iron diffusion along the Σ5 (210)[001] symmetric tilt grain boundary in fcc copper; PBEsol (remark: the same calculation in r2SCAN missed its lab check); activation energy for migration of the Fe interstitial or interstitialcy along [001] 0.74 eV